| Formula | System | Theory | Remark | Computed dopant-induced band-gap change ΔEg between host-derived band edges [eV] |
|---|---|---|---|---|
| InGaZnO4 (R3m) with Tl on 11.1% of the In sites (1.4×10²¹ cm⁻³) | crystal with Ga and Zn in separate layers, periodic array of neutral dopants, at the undoped r2SCAN lattice, no spin-orbit coupling | r²SCAN | the same calculation in HSE06 missed its lab check | -0.128 |
| SiGe (space group F-43m) doped with Ga to 1.5×10²¹ cm⁻³ (6.25% substitution of Si) | ordered alloy, neutral dopants in a periodic supercell, undoped r2SCAN lattice parameters, without SOC | HSE06 on r2SCAN geometries | this method missed its lab check | -0.109 |
| GaAs:Se (F-43m, N_Se = 8.1×10²⁰ cm⁻³, 3.7% of As sites) | neutral dopants on a regular lattice, r2SCAN cell of the dopant-free crystal, SOC off | LAK on r2SCAN geometries | the same calculation in HSE06 missed its lab check | -0.091 |
| In2O3 (cubic, Ia-3) with a substitutional W content of 9.5×10²⁰/cm³ (3.12% of In lattice sites) | periodic supercell, dopant charge state q = 0, site next to 6 O, undoped r2SCAN cell parameters, site point group 2, SOC not included | HSE06 on r2SCAN geometries | this method missed its lab check; another form is close in energy, and other methods may prefer it | -0.026 |
| SiGe (space group F-43m) doped with Sb to 1.5×10²¹ cm⁻³ (6.25% substitution of Ge) | ordered alloy, neutral dopants in a periodic supercell, undoped r2SCAN lattice parameters, without SOC | HSE06 on r2SCAN geometries | this method missed its lab check | -0.059 |
| 4H-SiC (space group P6₃mc) in which Ga replaces 2.08% of the Si atoms (1.0×10²¹ cm⁻³) | charge-neutral periodic doping, hexagonal site bonded to 4 carbon atoms, cell fixed to the undoped r2SCAN lattice, dopant site symmetry 3m, no spin-orbit interaction | LAK on r2SCAN geometries | the same calculation in HSE06 missed its lab check; another form is close in energy, and other methods may prefer it | -0.022 |
| β-Ga2O3 (C2/m) with In on 8.33% of the Ga sites (3.2×10²¹ cm⁻³) | periodic array of neutral dopants, site beside 6 O, at the undoped r2SCAN lattice, no spin-orbit coupling | LAK on r2SCAN geometries | the same calculation in HSE06 missed its lab check | 0.062 |
| Te-doped 3C-SiC (F-43m) with 3.7% of the Si sites substituted (1.8×10²¹ cm⁻³) | without spin-orbit coupling, r2SCAN cell size and shape kept as before doping, periodically spaced neutral dopants, local point group -43m | HSE06 on r2SCAN geometries | this method missed its lab check; another form is close in energy, and other methods may prefer it | -0.201 |
| InAs:Zn (F-43m, N_Zn = 5.6×10²⁰ cm⁻³, 3.12% of In sites) | periodically arranged neutral impurities, cell dimensions from r2SCAN+rVV10 for the undoped crystal, no spin-orbit interaction | HSE06 on r2SCAN geometries | this method missed its lab check | -0.011 |
| SiGe:Al (F-43m, N_Al = 3.7×10²⁰ cm⁻³, 1.56% of Ge sites) | ordered alloy, neutral dopants in a periodic supercell, undoped r2SCAN lattice parameters, without SOC | r²SCAN | the same calculation in HSE06 missed its lab check | -0.035 |
| As-doped 2H-MoSe2 (P63/mmc) with 1% of Se sites substituted (3.2×10²⁰ cm⁻³) | bulk layered material, ordered neutral dopants, lattice constants fixed at pristine r2SCAN+rVV10 values, SOC neglected | r2SCAN on r2SCAN+rVV10 geometries | the same calculation in HSE06 missed its lab check | -0.028 |
| Si3Ge:C (P-4m2, 12.5% of Ge sites, [C] = 1.5×10²¹ cm⁻³) | ordered alloy, neutral dopants in a periodic supercell, undoped r2SCAN lattice parameters, without SOC | TASK on r2SCAN geometries | the same calculation in HSE06 missed its lab check | 0.016 |
| 4H-SiC (space group P6₃mc) in which Ge replaces 2.78% of the Si atoms (1.3×10²¹ cm⁻³) | charge-neutral periodic doping, hexagonal site bonded to 4 carbon atoms, cell fixed to the undoped r2SCAN lattice, dopant site symmetry 3m, no spin-orbit interaction | HSE06 on r2SCAN geometries | this method missed its lab check; another form is close in energy, and other methods may prefer it | 0.013 |
| Ge (Fd-3m) with Tl on 0.781% of the Ge sites (3.4×10²⁰ cm⁻³) | periodic array of neutral dopants, at the undoped r2SCAN lattice, no spin-orbit coupling, conduction band edge taken at L | TASK on r2SCAN geometries | the same calculation in HSE06 missed its lab check; the band edge that is followed isn't the host's outermost in this method | -0.090 |
| 3C-SiC (F-43m) with In on 3.7% of the C sites (1.8×10²¹ cm⁻³) | periodic array of neutral dopants, at the undoped r2SCAN lattice, no spin-orbit coupling | r²SCAN | not checked against measurements | 0.275 |
| SiGe:Sb (F-43m, N_Sb = 2.2×10²⁰ cm⁻³, 0.926% of Ge sites) | ordered alloy, neutral dopants in a periodic supercell, undoped r2SCAN lattice parameters, without SOC | r²SCAN | the same calculation in HSE06 missed its lab check | -0.009 |
| Si (Fd-3m) doped with 1.85 at.% substitutional Sb (9.2×10²⁰ cm⁻³) | neutral dopants on a regular lattice, r2SCAN cell of the dopant-free crystal, SOC off | LAK on r2SCAN geometries | the same calculation in HSE06 missed its lab check | -0.024 |
| In2O3 (Ia-3) with Y on 6.25% of the In sites (1.9×10²¹ cm⁻³) | periodic array of neutral dopants, site beside 6 O, at the undoped r2SCAN lattice, site symmetry 2, no spin-orbit coupling | HSE06 on r2SCAN geometries | this method missed its lab check; another form is close in energy, and other methods may prefer it | 0.232 |
| 2H-WSe2 (P63/mmc) with As on 1% of the Se sites (3.2×10²⁰ cm⁻³) | bulk layered crystal, periodic array of neutral dopants, at the undoped r2SCAN+rVV10 lattice, no spin-orbit coupling | LAK on r2SCAN+rVV10 geometries | the same calculation in HSE06 missed its lab check | -0.031 |
| Re-doped 2H-MoTe2 (P63/mmc) with 4.17% of Mo sites substituted (5.4×10²⁰ cm⁻³) | bulk layered crystal, periodic array of neutral dopants, at the undoped r2SCAN+rVV10 lattice, site symmetry mm2, no spin-orbit coupling | TASK on r2SCAN+rVV10 geometries | not checked against measurements; another form is close in energy, and other methods may prefer it; other states lie between the host-like edges | -0.004 |
| InGaZnO4 (space group R3m) doped with 1.4×10²¹ cm⁻³ Mg on 11.1% of the Zn sites | layered Ga/Zn ordering, periodically repeated neutral impurities, r2SCAN lattice of the pure host crystal, spin-orbit coupling not included | TASK on r2SCAN geometries | the same calculation in HSE06 missed its lab check | 0.111 |
| 3C-SiC (F-43m) with Al on 6.25% of the Si sites (3.0×10²¹ cm⁻³) | periodic array of neutral dopants, at the undoped r2SCAN lattice, no spin-orbit coupling | r²SCAN | the same calculation in HSE06 missed its lab check | 0.000 |
| GaAs (F-43m) with Te on 3.12% of the As sites (6.9×10²⁰ cm⁻³) | periodic array of neutral dopants, at the undoped r2SCAN lattice, no spin-orbit coupling | TASK on r2SCAN geometries | the same calculation in HSE06 missed its lab check | 0.010 |
| C-substituted Si3Ge (P-4m2, 2.08% of Si atoms replaced, dopant density 7.5×10²⁰ cm⁻³) | ordered alloy, periodic array of neutral dopants, site beside 4 Si, at the undoped r2SCAN lattice, site symmetry -42m, no spin-orbit coupling | LAK on r2SCAN geometries | the same calculation in HSE06 missed its lab check; another form is close in energy, and other methods may prefer it | -0.014 |